Computed values

r2SCAN gives Dy2InGe2 in P4/mbm (remark: 4f moments left out) a net magnetic moment of 0.00 μB per atom.
r2SCAN predicts that Pd6PbSn in P4/mmm has a net magnetic moment of 0.00 μB per atom.